Simulation summary

- Ti2HfCN2 (Immm), (010) surface, 8.9 Å film: DFT (PBEsol) (remark: doubtful: it includes the strain energy of another functional's geometry) surface energy γ 1.57 J/m^2
- Pt₂PBr (R3m, no. 160), 2D sheet, 1-layer-thick film: PBE+D3(BJ) (remark: doubtful) electron affinity 5.01 eV
- RuCo₃Si₄ (R3, no. 146), Pt_Co defect, 1-in-12 replacement: DFT (PBE) (remark: doubtful) DOS near E_F (about ±0.4 eV) 0.482 states/eV per atom, electron spin polarization in an energy window around E_F -22.48 %
- Ti4GeSi7 (C2): DFT (PBEsol) DOS near E_F (about ±0.4 eV) 0.363 states/eV per atom
- Sr₂Bi (I4/mmm, no. 139), (100)-oriented surface, t_film = 7.5 Å: DFT (PBEsol) average nearest-neighbour interatomic distance 3.409 angstrom, z_max − z_min of the slab's atomic positions 6.346 angstrom, shortest interatomic distance 3.258 angstrom
- CdInAlO₄ (R3m, no. 160): DFT (PBEsol) lattice parameter a 3.321 angstrom, unit-cell parameter c 27.00 angstrom, density ρ 6.149 g/cm³, average nearest-neighbour interatomic distance 1.997 angstrom, shortest interatomic distance 1.844 angstrom
- B1 barium selenide: HSE06@PBE computed smallest direct gap 3.069 eV [lab value: smallest direct gap = 3.66 eV (NaCl type, single crystal, 2 K, direct gap at X point)]
- GeSiCSn (P3m1, no. 156): PW91 (remark: doubtful: it includes the strain energy of another functional's geometry) enthalpy of formation 0.39 eV per atom
- Hf₄CN₃ (Pm3̄m, no. 221), neutral V_Hf defect (next to 6 N), 32-atom cell, μ_i = μ_i(pure element): PET-OMat-S (machine-learned potential) ΔE_f 2.40 eV
- murashkoite (iron monophosphide), (100)-oriented surface, t_film = 7.6 Å: r2SCAN meta-GGA (remark: not the ground state; doubtful: it includes the strain energy of another functional's geometry) surface energy γ 2.43 J/m^2
- GaAlO₃ (Cm, no. 8), Ti_Ga defect (4-fold site), 1-in-6 replacement: SevenNet-l3i5 (machine-learned potential) substitution energy -1.63 eV
- NbSn₂ (Fddd, no. 70), (010)-oriented surface, t_film = 5.0 Å: r2SCAN+rVV10 E_vac − E_F 4.05 eV